DFT results

DFT (PBE) gives Lu2Pt2Pb (space group No. 127) a theoretical bandgap of 0.00 eV.